Computed values

crystal	case	theory	remark	binding energy E<sub>b</sub> of the silicon 2p3/2 level with respect to the vacuum level of the surface without adsorbates (calibrated to one measured line) [eV]	Si 2p3/2 binding energy shift relative to the substrate peak [eV]
H-terminated Si(100)-(2×1) (one H per dimer atom)	surface Si atom (bonded to H and 2 Si, and to C of the adsorbate; 0.1 Å above the adsorbate-free surface's top heavy atom) beside reacted ZnMe2 (split into CH3Zn (on Si) and CH3 (on Si)), adsorption density 0.85 nm⁻²	PBEsol ΔSCF on r2SCAN+rVV10 geometries	its lab check passed, but had no case like this; other products may be lower	104.40	0.41